DFT results

compound	space group	system	method	remark	result
Y₃Ag₃Ga₈	Immm, #71	-	r2SCAN meta-GGA	-	modulus of rigidity 50 GPa; Young's modulus of elasticity 127 GPa
Ag2CdO4	I41/amd	-	r2SCAN meta-GGA	-	average volume per atom 14.4 Å³/atom
Ca₂ZrO₄	Pbam, #55	-	HSE06 hybrid DFT	-	calculated electronic band gap 5.51 eV
Ta₅W₃	P4/mmm, #123	-	r2SCAN meta-GGA	-	average volume per atom 17.1 Å³/atom
YMgGe	P-62m, #189	elements: metals	DFT-LDA	-	lowest energy change on exchanging the positions of two dissimilar atoms 1.19 eV
Bi₃CoNb₁₂O₃₆	P1, #1	-	r2SCAN meta-GGA	the magnetic order is undecided	magnetic moment 0.08 μB per atom
Fe₈Co₂Ga	C2/m, #12	(4 0 -1) surface plane	r2SCAN meta-GGA	-	surface energy γ 2.46 J m-2
NaPO₃	P-1, #2	-	HSE06 hybrid DFT	-	calculated smallest direct gap 7.18 eV
TiMnSi2	Pbam	-	r2SCAN meta-GGA	-	magnetic moment 0.00 μB per atom
Zr₃GaC	Pm-3m, #221	-	r2SCAN meta-GGA	-	average volume per atom 18.2 Å³/atom
Cu2NiSiO5	C2/m	-	r2SCAN+U	-	site magnetic moment (max.) 1.71 μ_B; μ_0M_s 0.00 T; energy change from FM to the most stable non-FM ordering -6 meV per magnetic atom
HfMnFe₄	F-43m, #216	neutral Vac_Fe center, Fe-rich limit	r2SCAN meta-GGA	-	defect formation enthalpy ΔHf 2.19 eV
Cu₁₆B₁₅AsSe₃₂	I-4, #82	-	r2SCANh	-	calculated electronic band gap 1.55 eV
Sr₃BiN	Pm-3m, #221	-	r2SCANh	-	magnetic moment 0.00 μB per atom
NaGaSiO4	Pna21	(201) surface	r2SCAN meta-GGA	may be polar	surface energy γ 1.06 J m-2
LaAu	Pnma, #62	-	r2SCAN meta-GGA	-	density 10.10 g/cm³; formation energy with respect to competing phases -73 meV/atom; cohesive energy 4.57 eV atom⁻¹; N(EF) 0.71 per eV per atom